First-principles data

Crystal; Symmetry; Method; Magnetocrystalline anisotropy constant [MJ/m³]; Magnetic anisotropy energy (MAE) [meV per magnetic atom]
tetragonal LaCrAsO; P4/nmm, tetragonal; r2SCAN + spin-orbit coupling; 0.30; 0.14
hexagonal La₄MnOSe₆; P6₃mc, hexagonal; r2SCAN + spin-orbit coupling; 0.017; 0.031
tetragonal Rh₂MnGa; P4/mmm, tetragonal; r2SCAN + spin-orbit coupling; 0.22; 0.076
ScNbCoRu; P4mm; r2SCAN + spin-orbit coupling; -0.14; -0.054